DFT results

* tetragonal CrMnPt6 [P4/mmm, tetragonal]: r2SCAN meta-GGA V/N 14.9 Å³/atom
* cubic Li4Ga3Si3O12Cl [P-43n, cubic]: r2SCAN meta-GGA energy separation ΔE to the next valence band 0.00 eV